- HfTaWN3 (Imm2): DFT (PBEsol) density of states within about 0.2 eV of the Fermi energy 0.372 states/eV per atom
- InGaO3 (R3c), uniaxially strained by +4.5% along [0001]: PBE+D3 calculated minimum vertical band gap 1.564 eV; vs measured: unstrained InGaO3 (β-Ga2O3 type, C2/m): band gap = 3.3 eV (approximate)
- Sr3Tc2O8 (R-3m), constrained to the Sr3Mn2O8 lattice: HSE03 calculated energy gap 0.0 eV
- PbReS2Se2 (P3m1), at 6 GPa: r2SCAN+rVV10 density of states within about 0.2 eV of the Fermi energy 0.884 states/eV per atom
- anatase-type stannic oxide, biaxially strained by -1.2% in the (001) plane: DFT (PBEsol) (remark: without LO-TO splitting) highest optical phonon frequency at Γ 752 cm^-1; vs measured: unstrained SnO2 (rutile, P42/mnm): highest zone-centre phonon = 782 cm⁻¹ (single crystal, B2g)
- LiFePO4 (lithium ferrophosphate) (I-4): DFT (PBE) formation energy from the elements -1.9 eV per atom; vs measured: LiFePO4 (triphylite, Pnma): formation enthalpy = -1616 kJ/mol (298 K)
- YSc2InN4 (P2/m), shear strain of +1.5% between the [100] and [010] directions: DFT (PBEsol) average nearest-neighbour interatomic distance 2.268 angstrom, d_min(N–first shell) 2.232 angstrom, maximum first-shell bond length around nitrogen 2.397 angstrom
- Nb2O5 (niobia) (Pmmn): revTPSS calculated energy gap 2.6 eV; vs measured: Nb2O5 (phase not stated): band gap = 3.4 eV (approximate)
- SrSi2 (strontium disilicide) (P4_132), biaxially strained by -1.5% in the (111) plane: DFT (r2SCAN) (remark: without LO-TO splitting) highest optical phonon frequency at Γ 431 cm^-1
- n = 2 Ruddlesden–Popper Sr3Ti2O7, biaxially strained by +1% in the (001) plane: AM05 average electron effective mass 0.60 mₑ
- Pb2ZrTiO6 (lead zirconate titanate 50/50) (P4mm), biaxially strained by -2.4% in the (001) plane: r2SCAN+rVV10 lowest Γ-point phonon frequency excluding acoustic modes (imaginary reported as negative) 43.94 cm^-1
- Ti3AlC2 (titanium aluminium carbide 312) (P6_3/mmc), biaxially strained by +1% in the (0001) plane: DFT (PBEsol) ε⊥ (normal to the (0001) plane) -0.471 %
- PdCo3Ge2Si2 (Pm): DFT (PBEsol) calculated energy gap 0.0 eV
- AgCoO2 (silver cobaltite) (R-3m), uniaxially strained by +1.5% along [0001]: DFT (PBE) lowest Γ-point phonon frequency excluding acoustic modes (imaginary reported as negative) 81.75 cm^-1
- Ti3Co2Ni2Si5 (Pmm2): MACE-MPA-0 (machine-learned potential) G_Hill 49.59 GPa, Hill-averaged Young's modulus 133.8 GPa
- PtNi3Ge4 (P2_1/m): DFT (PBE) formation energy from the elements -0.3 eV per atom